Calculated properties

- product complex of the gas-phase reaction Al(CH3CH(CH3)O)(CH3)2 + Si(OH)3(Si(OH)3) → Al(CH3CH(CH3)O)(Si(OH)3)(CH3) + Si(OH)3(CH3), singlet; second reactant: a molecular model of an oxygen vacancy, which is an Si-Si bond; surface modeled: silica: ωB97X-D3(BJ) interatomic distance R(Al-C) for the bond cleaved during the reaction 4.71 Å, bond order (Mayer) of the Al–C bond broken on going from reactants to products 0.00, Si···Si separation for the bond broken by the reaction 3.70 Å, Mayer bond order of the silicon–silicon bond that breaks during the reaction 0.00, r(Al–Si) for the bond made in the reaction 2.47 Å, Mayer bond order of the Al–Si bond formed in the reaction 0.84
- reactant complex of the gas-phase ligand exchange AlH(C2H5)2 + AlH3 → AlH2(C2H5) + AlH2(C2H5), total electron spin 0: ωB97X-D3(BJ) r(Al–C) for the bond made in the reaction 3.86 Å, Mayer bond order of the Al–C bond formed in the reaction 0.00
- product complex of the gas-phase ligand exchange Al(C2H5)2(CH3) + Al(CH3)3 → Al(C2H5)(CH3)2 + Al(C2H5)(CH3)2, total electron spin 0: ωB97X-D3(BJ) r(Al–C) for the longer of the bonds formed in the reaction 2.12 Å, Al–C bond order (Mayer) for the longer of the bonds formed in the reaction 0.59
- the gas-phase ligand exchange Al(CH3)2Cl + SiF4 → Al(CH3)ClF + SiF3CH3: ωB97X-D3(BJ) r(Al–C) of the reacting bond in the first reactant 1.94 Å, Mayer bond order of the reacting Al-C bond in the first reactant 1.10, Al partial charge in the first reactant (Hirshfeld scheme) 0.58 e, r(Si-F) for the reacting bond of reactant 2 1.57 Å, Si–F Mayer bond order in the second reactant (reacting bond) 1.20, Hirshfeld charge of the silicon atom in the second reactant 0.69 e
- the gas-phase protolysis Al(CH3CH(CH3)O)(CH3O)(CH3) + CH3OH → Al(CH3CH(CH3)O)(CH3O)2 + CH4: ωB97X-D3(BJ) r(Al–C) of the reacting bond in the first reactant 1.94 Å, Mayer bond order of the reacting Al-C bond in the first reactant 1.12, Al partial charge in the first reactant (Hirshfeld scheme) 0.64 e, r(H-O) for the reacting bond of reactant 2 0.96 Å, H–O Mayer bond order in the second reactant (reacting bond) 0.98
- protonolysis reaction Al(CH₃)₂Cl(g) + CH₃CH₂OH(g) → Al(CH₃CH₂O)(CH₃)Cl(g) + CH₄(g): ωB97X-D3(BJ) r(Al–C) of the reacting bond in the first reactant 1.94 Å, Mayer bond order of the reacting Al-C bond in the first reactant 1.10, Al partial charge in the first reactant (Hirshfeld scheme) 0.58 e, r(H-O) for the reacting bond of reactant 2 0.96 Å, H–O Mayer bond order in the second reactant (reacting bond) 0.98
- the gas-phase ligand exchange AlH(CH3)2 + TiCl4 → AlH(CH3)Cl + Ti(CH3)Cl3: ωB97X-D3(BJ) r(Al–C) of the reacting bond in the first reactant 1.95 Å, Mayer bond order of the reacting Al-C bond in the first reactant 1.06, Al partial charge in the first reactant (Hirshfeld scheme) 0.55 e, r(Ti-Cl) for the reacting bond of reactant 2 2.16 Å, Ti–Cl Mayer bond order in the second reactant (reacting bond) 1.20, Hirshfeld charge of the titanium atom in the second reactant 0.42 e